Computed values

r²SCAN on r²SCAN+rVV10 geometries predicts that a surface Ti atom (bonded to 9 Ti, and to Cl and W of the adsorbate; 0.1 Å above the adsorbate-free surface's top heavy atom; one of 2 alike) beside the adsorbed product of the step WCl5 → WCl4* + Cl* on clean (0001) surface of titanium (coverage 0.84 × 10¹⁴ cm⁻²) (remark: the product may have lower forms) has a ground-state QTAIM charge of Ti of 0.37 e and a Q_Bader of Ti (final state, incl. core-hole charge) of -0.28 e.
r²SCAN on r²SCAN+rVV10 geometries gives a surface Ti atom (bonded to 8 Si, and to Cl and W of the adsorbate; level with the adsorbate-free surface's top heavy atom; one of 2 alike) beside intact adsorbed WCl5 on bare C54-TiSi2(001) (coverage 0.64 per nm²) (remark: the thin slab distorts; the surface is metastable, as it has a lower form; at best metastable, as a reacted form is lower) a ground-state QTAIM charge of Ti of 1.36 e, a Q_Bader of Ti (final state, incl. core-hole charge) of 0.96 e, a local spin magnetic moment on Ti in the ground state of -0.06 μB and a local spin moment ms(Ti) with the core hole present of -1.93 μB.
r2SCAN predicts that a S_{O}-Ti_{Hf} pair in m-HfO2 (charge +2, on the O site with 3 Hf at 2.04 to 2.14 Å, atom: Ti with 6 O at 1.94 to 2.19 Å and 1 S at 2.33 Å, part of the defect) has a Ti Bader charge q (ground state) of 2.20 e.
r2SCAN predicts that the Ti_{Ag} defect in Ag in Fm-3m has a q_Bader(Ti) of 1.33 e, a local magnetic moment on Ti of 1.41 μB and a shortest titanium-silver distance of 2.90 Å.
r2SCAN predicts that Ti migration by the vacancy mechanism in Nb4N3 in I4/mmm (on Nb's site, paired with a vacancy of Nb) has a Bader charge of Ti in the lowest-energy configuration of 1.67 e, a m_Ti, lowest-energy state of 0 μB, a relaxation volume Ω_rel of the lowest-energy state of -5.5 Å³ and a d_min(Ti-N) in the lowest-energy configuration of 2.09 Å.
r²SCAN on r²SCAN+rVV10 geometries gives a Ti atom (in I3Ti; bonded to 3 I, and to 2 O of the surface) of reacted TiI4 (split into I3Ti (on O and Zr) and I (on Zr)) on bare monoclinic-phase ZrO2 (-111) substrate (coverage 0.75 × 10¹⁴ cm⁻²) (remark: other products may be lower; less sure, as electrons probably drifted into a level that the hole pulls down) a Q_Bader of Ti (final state, incl. core-hole charge) of 1.65 e and a number of electrons gained by the adsorbate on core-hole formation from Bader analysis, which overestimates the charge transfer of 0.56.
r2SCAN predicts that a Ti atom (bonded to 5 N at 1.93 to 2.13 Å; 2.2 Å from the defect's centre; in the electrode's outer plane) at an O vacancy (1.9 Å into the amorphous Ta2O5 from the electrode's outer plane) in a stack of sandwich of non-crystalline Ta2O5 between TiN(001) slabs (oxygen content raised by 5.2 atoms per nm²) (remark: one small model of the interface; a lower structure may be missing) has a ground-state QTAIM charge of Ti of 1.94 e.
r2SCAN gives an interstitial Ti impurity in hydrogenated silicon carbonitride dielectric (amorphous SiCN:H, [H] = 21 at.%) (q = +1, ensemble mean over amorphous models, lowest-energy site in each) (remark: the glass is a bond-switching model; the guest binds to a flaw of the glass in some cells) a net atomic charge of Ti from Bader analysis of 1.72 e and a net spin moment of 1 μB.